DFT results

We ran a tunnelling model on HSE06 + spin-orbit coupling on Ga_Ge at film site 10 of the a-Ti0.50(Si,Ge)0.50/Si0.5Ge0.5 contact (8-fold Ti coordination, sample 17) and found that its log₁₀ of contact resistivity ρ_c in Ω-cm² is -8.74.
We ran a tunnelling model on r²SCAN (VASP, relaxed) on boron replacing silicon at site 2 (surrounded by 1 Ti and 4 Si) in atomic plane 1 of sample 3 of an amorphous Ti0.33Si0.67 contact on silicon and found that its log₁₀ of contact resistivity ρ_c in Ω-cm² is -9.00.
We ran a tunnelling model on HSE06 + spin-orbit coupling on S for Si in plane 2 (site 2, with 1 Ti and 4 Si as neighbours) at a contact of amorphous Ti0.50Si0.50 on Si, sample 26 and found that its log₁₀ of contact resistivity ρ_c in Ω-cm² is -9.36.
When sample 3 of the contact of amorphous Ti0.50Si0.50 on silicon with Si replaced by In at plane 5, site 1 (4 Si neighbours) is calculated with a tunnelling model on r²SCAN (VASP, relaxed, spin orbit: False), the log₁₀ of contact resistivity ρ_c in Ω-cm² is -9.28.
When Sb for Si in plane 1 (site 2, with 2 Ti and 2 Si as neighbours) at a contact of amorphous Ti0.50Si0.50 on Si, sample 10 is calculated with a tunnelling model on HSE06 + spin-orbit coupling, the log₁₀ of contact resistivity ρ_c in Ω-cm² is -9.35.
When Ga for Si in plane 2 (site 4, with 2 Ti and 4 Si as neighbours) at a contact of amorphous Ti0.50Si0.50 on Si, sample 1 is calculated with a tunnelling model on r²SCAN (VASP, relaxed), the log₁₀ of contact resistivity ρ_c in Ω-cm² is -8.63.
We ran a tunnelling model on HSE06 + spin-orbit coupling on B substituting for Si in atomic plane 4 of the interface between amorphous Ti0.50(Si,Ge)0.50 and Si0.5Ge0.5 (site 1, coordinated by 2 Ge and 2 Si, sample 1) and found that its log₁₀ of contact resistivity ρ_c in Ω-cm² is -9.32.
We ran a tunnelling model on r²SCAN (VASP, relaxed) on Al substituting for Si in atomic plane 5 of the interface between amorphous Ti0.33(Si,Ge)0.67 and Si0.5Ge0.5 (site 1, coordinated by 2 Ge and 2 Si, sample 3) and found that its log₁₀ of contact resistivity ρ_c in Ω-cm² is -9.44.